Computed values

gaseous WCl(OH), name: chloro(hydroxo)tungsten by binary-encounter-Bethe (BEB) theory on Hartree-Fock orbitals with an ωB97M-V threshold (remark: not checked against measurements; Hartree-Fock's electronic state may differ from DFT's; a ground state's spin is unsure) => rate coefficient for ionization by electron impact (Maxwell–Boltzmann distribution, k_BT_e = 2 eV) 5.2e-16 m³/s, rate coefficient for ionization by electron impact (Maxwell–Boltzmann distribution, k_BT_e = 3 eV) 3.2e-15 m³/s, rate coefficient for ionization by electron impact (Maxwell–Boltzmann distribution, k_BT_e = 5 eV) 1.7e-14 m³/s, rate coefficient for ionization by electron impact (Maxwell–Boltzmann distribution, k_BT_e = 10 eV) 7.7e-14 m³/s
non-crystalline In–Ga–Zn oxide with [In]:[Ga]:[Zn] = 4:1:1, O atom (bonded to 4 In and 1 Zn at 2.02 to 2.46 Å), defect-free quenched configuration #3 by LAK on r2SCAN geometries (remark: such values missed their lab check; a learned potential made the glass; the sign means little, as η is near 1) => C_Q (e²qQ/h) of ¹⁷O 0.79 MHz
the aqueous cleavage of the Sn-O bond of Sn(CH3)(OH)2-OSn(OH)2CH3 (a cluster model of a tin-oxo resist) by HF with H3O⁺, 3 further explicit waters, etchant at 1 mol/L, its parts already together, an alternative to the lowest path found, a path on which the metal first binds the new group by ωB97M-V/C-PCM//B3LYP-D4 (remark: this method missed its lab check; the metal has fewer neighbors than in many solids, so may react far more easily than its film; the metal may hold too few waters; ωB97M-V's barriers on metals are below measured ones; forms with a further bridge, which can be much lower, were left out) => free energy of activation ΔG_act (25 °C, max. rise from reactants or any prior minimum) 67.4 kJ/mol
α-cristobalite SiO2(101) with 4.9 Cl per nm², reaction Cl* + BuSH → SBu* + HCl (BuSH = butanethiol), 1.63 nm² cell by ωB97M-V//r2SCAN+rVV10 (remark: not checked against measurements) => reaction energy with the products still adsorbed, referenced to the separated reactants -0.06 eV, ΔE_rxn (separated reactants → separated products) 0.21 eV, desorption energy of the gaseous by-product 0.27 eV
Al–CH3CH(CH2)CH3 bond cleavage in Al(CH3CH(CH2)CH3)2Br* giving Al(CH3CH(CH2)CH3)Br* + CH3CH(CH2)CH3* on the Al termination of Al3Ti(110) by RPBE//rev-vdW-DF2 (remark: this method puts whole depositions too far uphill) => reaction energy for separately adsorbed reactants and products -0.49 eV
an isolated pair of neutral Cl and K atoms, lowest electronic state found, spin-unrestricted by scalar-relativistic r2SCAN => expectation value of the total spin-squared operator S² at r = 1 Å 2.00, expectation value of the total spin-squared operator S² at r = 1.1 Å 0.00, expectation value of the total spin-squared operator S² at r = 1.2 Å 0.00, expectation value of the total spin-squared operator S² at r = 1.3 Å 2.00, expectation value of the total spin-squared operator S² at r = 1.4 Å 2.00, expectation value of the total spin-squared operator S² at r = 1.5 Å 0.00
hydroxylated m-HfO2(-111), OH_t = 2.3 nm⁻² and OH_br = 2.3 nm⁻² (t = terminal, br = bridging), reaction O-H* + Hf(OtBu)4 → O-Hf(OtBu)3* + tBuOH (first ligand exchange), surface cell area 1.31 nm² by ωB97M-V//r2SCAN+rVV10 (remark: r2SCAN+rVV10 missed its lab check on barriers; a higher saddle may lie on the way) => overall barrier height, largest energy difference between any state and a later, higher one, counting desorption 1.69 eV
magnesium aluminum silicide (MgAlSi) (Pnma, #62) by DFT-PBEsol (remark: not checked against measurements) => squared Drude plasma frequency (ħω_p)² along a 12.5 eV², squared Drude plasma frequency (ħω_p)² along b 49.7 eV², c-axis Drude plasma energy squared 37.4 eV²
B segregant at the Ti-terminated Ir(111)/TiN(111) coincidence interface, A = 1.02 nm² per solute, coincidence lattice of 16:13 surface meshes, azimuthal rotation 13.9°, TiN strained by 0.8% and 0.8% by DFT-PBEsol (remark: not checked against measurements; an idealized interface, with no sites tried inside the TiN) => segregation energy at the most stable site, relative to an interstitial site in bulk Ir (negative = favorable segregation) -0.94 eV
unmodified copper (111), ordered monolayer of the thiol C18H38S (R-SH → RS* + ½ H2, R = octadecyl), 3.64 molecules/nm², 1 per cell by rev-vdW-DF2 (remark: this kind of calculation missed its lab check; without the metal adatoms that real thiolates bind) => d_SAM (top uncoated-surface atom to top adsorbate atom, excl. H) 15.9 Å
Ba3Pb5 intermetallic (Cmcm, #63), after r2SCAN structural relaxation, unit cell with b < a < c by PBEsol + Boltzmann transport with a constant relaxation time (remark: the same calculation in r2SCAN missed its lab check on Hall coefficients for a constant mean free path) => ordinary low-field Hall coefficient R_H for B ∥ a at 295 K (negative for electrons) 9.37 ×10⁻¹⁰ m³/C, ordinary R_H (B ∥ b, B → 0, 295 K) 11.3 ×10⁻¹⁰ m³/C, low-field ordinary R_H (295 K, H ∥ c) 0.236 ×10⁻¹⁰ m³/C, ordinary Hall effect (OHE) coefficient averaged over orientations at 295 K (weak field, negative for electrons) 6.97 ×10⁻¹⁰ m³/C
Ca-Ta co-doped wurtzite GaN with 4.17% Ca and 2.08% Ta on the cation sites, cell and ions relaxed to zero stress, single Ga45Ca2TaN48 SQS cell by DFT-PBEsol (remark: not checked against measurements) => thickness-mode electromechanical coupling coefficient kt² 1.9 %
diamond cubic Si (Fd-3m), interstitial Re, charge -1, spin 1, about Td symmetry, nucleus: Si with 4 Si at 2.31 to 2.35 Å, 4.76 Å from the atom with the most spin, mean of 4 alike by PBEsol on HSE06 geometries (remark: sensitive to the k-mesh; the isotropic part lacks core polarization) => Si-29 contact hyperfine constant 3.87 MHz, silicon-29 dipolar hyperfine coupling constant (A∥ − A_iso)/2 0.14 MHz
nickel silicide (Ni2Si) (Pnma, #62), C trapped at a vacancy of Ni, minimum-energy V_Ni site, C neighbors: 3 Ni + 3 Si, incl. E_f(V_Ni), μ_C from CH4 consumed and H2 formed, μ_Ni from elemental Ni by r2SCAN+rVV10 on rescaled r2SCAN geometries (remark: not checked against measurements) => solution energy E_sol excluding zero-point energy 4.88 eV, heat of solution with the ZPE correction calculated in r2SCAN 4.31 eV
OSG (SiCOH) with two methyl groups per three Si atoms (modeled as Si27C18O45H54), reaction Si-O + H2O → Si-OH + H-O of one molecule with one Si-O bond, one bond chosen as representative, 1.63 Å long, coordination 3 O + 1 C at the attacked Si and 2 Si at the leaving O, angle at that O 145° by rev-vdW-DF2 on r2SCAN+rVV10 geometries (remark: the same calculation in r2SCAN+rVV10 missed its lab check on reaction energies; the glass is a bond-switching model) => net reaction energy E_rxn (reference: molecule in vacuum and empty glass matrix, negative values favorable) -0.05 eV
NiAl intermetallic (Pm-3m, #221), vacancy-mediated Pt diffusion, Ni-site substitutional–vacancy pair, vacancy also on the Ni site by DFT-r2SCAN (remark: this method missed its lab check) => activation energy of diffusion at a fixed vacancy concentration 2.95 eV